According to r2SCAN, form II of the molybdenum Σ19(116) grain boundary has a γGB of 2.214 J/m^2, a GB excess volume of 0.138 Å and an area-specific resistance of 0.886 fΩ m².